HSE06 gives Sr4Po3S (Pm-3m) (remark: doubtful: the cell and its end members may not have kept one structure) an enthalpy of mixing ΔH_mix from the Fm-3m end members SrPo and SrS of 101.4 meV per atom.